Calculated properties

With HSE06//r²SCAN+rVV10, we obtain for a rearranged NH2- and NH-terminated amorphous Si3N4 surface at an adsorbed HF coverage of 6.9 nm⁻² (simulation cell with a 1.16 nm² cross-section parallel to the surface) (remark: a rebuilt layer, which a real surface needn't reach; one patch of a glass that a learned potential made; the starting surface has a lower form) a vacuum potential energy step change from the unmodified surface, relative to the deep-slab potential of 0.41 eV. With r²SCAN+rVV10, we obtain for the reaction SiH3CH3(g) → SiH2CH3* + H* (dissociative adsorption) at two neighbouring atoms of a step's edge (bare C and bare C) on otherwise H-covered 4H-SiC(0001) with bilayer steps (2.62 nm² cell) a bond distance of the new Si-C bond in the product state of 1.93 Å and a bond distance of the new H-C bond in the product state of 1.10 Å. With r2SCAN, we obtain for the carbon-silicon pair (C_O–Si_Hf) in HfO2 (hafnium oxide) (space group Pca21, #29) (charge +4, at a 4-fold site of O, C1 symmetry, local vibrational mode: the 5th highest of 5) (remark: its lab check passed, but had no case like this; may lie within the host's longitudinal optical band) a harmonic vibrational frequency shift on substituting ¹³C for the defect's ¹²C of -3.9 cm⁻¹, a ²⁸Si→³⁰Si isotope shift of the harmonic frequency for the defect's Si atom of -0.9 cm⁻¹ and a harmonic isotopic shift on replacing ¹⁶O with ¹⁸O at a site 1.68 Å from the defect's Si of -15.2 cm⁻¹. With rev-vdW-DF2 on r²SCAN+rVV10 geometries, we obtain for the reaction Si-O + CH3OH → Si-OCH3 + H-O of one molecule with one Si-O bond in phosphosilicate glass with one P to eight Si (modelled as Si32P4O74) (at one 1.63 Å bond picked for a low transition state, with the attacked Si bonded to 4 O, and the leaving O to 1 P and 1 Si at an angle of 155° to the bond) (remark: not checked against measurements; the glass is a bond-switching model) a ΔE(free molecule + empty glass → pre-reaction complex) of -0.38 eV. With r²SCAN-D4/SMD//B3LYP-D4, we obtain for the HF2⁻/NH4⁺-driven aqueous cleavage of the Si-O bond in the SiO_xN_y model cluster Si(NH2)3-OSiH3 (associative mechanism, 3 additional explicit waters, preformed etchant complex at 1 mol/L) (remark: this method missed its lab check) a ΔG(INT3, adduct) vs. separated reactants at 25 °C of -51.4 kJ mol⁻¹, a ΔG(TS4) vs. separated reactants (Si-O breaks, H transfer, 25 °C) of 5.3 kJ mol⁻¹ and a G_rel of the product complex (25 °C, reference: infinitely separated reactants) of -40.3 kJ mol⁻¹. With binary-encounter-Bethe (BEB) theory on G0W0 levels//ωB97X-D3(BJ), we obtain for gaseous TaH3 (name: tantalum trihydride) (remark: not checked against measurements) a kiz (Maxwellian, Te = 2 eV) of 6e-16 m³/s, a kiz (Maxwellian, Te = 3 eV) of 3.6e-15 m³/s, a kiz (Maxwellian, Te = 5 eV) of 1.8e-14 m³/s and a kiz (Maxwellian, Te = 10 eV) of 7.3e-14 m³/s. Calculations on the reaction SiH3CH3* → CH3* + SiH3* on Si-terminated MnP-type RhSi(011) (axes b < a < c) precovered with 4.4 CH2CHCH2 per nm² (1.58 nm² cell) with r²SCAN+rVV10//rev-vdW-DF2 (remark: the same calculation in rev-vdW-DF2 missed its lab check on clean surfaces' barriers; the barrier may be too high, as the path starts above the reactants' lowest state; the layer rearranges into a higher form than its reference, and a lower one may exist) yield an intrinsic activation energy of the surface step, from the adsorbed reactant of 4.21 eV and a transition-state level on the energy profile, with the gas-phase reactant as zero of 3.90 eV. Calculations on an O atom (bonded to 3 In and 1 Zn; 3.27 Å from the defect) at an O vacancy with one H 2.9 Å away (charge -1; as H on metal; the missing O was bonded to 2 In, 1 Ga and 1 Zn; the metals nearest to the vacant site are Ga at 1.6 Å, In at 1.9 Å, Zn at 2.3 Å, In at 2.3 Å and Zn at 3.0 Å) in amorphous InGaZnO_x (In/Ga/Zn molar ratio 2/1/1) with HSE06 on r²SCAN geometries (remark: such values missed their lab check; a learned potential made the glass; it may ionize in a larger cell; metals trap two of the electrons, and in HSE06 such forms are almost never as stable as charge +1) yield a nuclear quadrupole coupling constant C_Q of ¹⁷O of 1.22 MHz. With rev-vdW-DF2, we obtain for H2O2(a) → OOH(a) + H(a) on the Pt(111) facet a dTS(O-H), breaking bond of 1.46 Å, an imaginary frequency of the transition state (magnitude, rigid slab) of 664 cm⁻¹, a net adsorbate charge at the transition state from Bader analysis of -0.08 e and a zero-point energy correction to the forward activation energy of -0.15 eV. With PBEsol on r²SCAN geometries, we obtain for palladium diffusion by exchange with a vacancy in intermetallic Mo3Al (space group Pm-3n, #223) (on the Mo sublattice, in a pair with one Mo vacancy) (remark: not checked against measurements) a solute–vacancy binding energy (positive = attractive) of 1.00 eV. With r2SCAN, we obtain for H-doped MgZnO2 (Pmc2₁), 6.25% H_O, 2.6×10²¹ cm⁻³ (ordered alloy, periodic array of neutral dopants, site beside 2 Mg and 2 Zn, at the undoped r2SCAN lattice, site symmetry m, no spin-orbit coupling) (remark: not checked against measurements; another form is close in energy, and other methods may prefer it) a number of free electrons donated by each dopant atom of 1. Calculations on the yttrium-zirconium pair (Y_La–Zr_La) in hexagonal La2O3 (space group P-3m1, #164) (charge -1, atom: Y with 6 O at 2.21 to 2.45 Å, part of the defect) with r²SCAN ΔSCF (remark: such values missed their lab check, which had only other elements) yield an Y 3d core-level binding energy shift relative to substitutional Y on the La site in charge state 0 of -0.53 eV, an initial-state component of the Y 3d XPS chemical shift, referenced to yttrium substituting for lanthanum in the 0 charge state of -0.40 eV and a core-hole screening contribution to the Y 3d binding-energy shift with respect to substitutional Y_La with charge 0 of -0.13 eV. Calculations on the reaction Sc(N(CH3)2)3* → Sc(CH3NCH2)(N(CH3)2)2* + H* on Sc/Si-terminated ScSi(010) (axes c < a < b) with r²SCAN+rVV10//rev-vdW-DF2 (remark: this method puts whole depositions too far uphill) yield a ΔEr (each adsorbed species calculated separately) of -0.61 eV. Calculations on scission of surface-bound CHCHCCCHCHC into surface-bound CCHCHCC and C2H2 on Ir(100) with optB88-vdW//rev-vdW-DF2 (remark: the same calculation in rev-vdW-DF2 missed its lab check) yield an intrinsic activation energy of the surface step, from the adsorbed reactant of 1.36 eV. Calculations on the gas-phase ion-pair formation e⁻ + Ti(NMe2)(OH)3 → Ti(NMe2)(OH)2⁺ + OH⁻ + e⁻ with CCSD(T)//ωB97X-D3(BJ) (remark: not checked against measurements) yield a 0 K thermochemical limit for the reaction of 9.38 eV. With PBEsol, we obtain for diffusion of the pair of substitutional S and a vacancy on Ni sites along the (110) twin boundary in MnP-type NiSi (remark: not checked against measurements) an activation energy for migration along [001] of 2.15 eV, an activation energy for migration along [1-10] of 2.15 eV, a lowest-direction migration energy relative to bulk of 0.17 eV and a migration barrier in the easiest direction minus the bulk's, plus the segregation energy of -0.67 eV.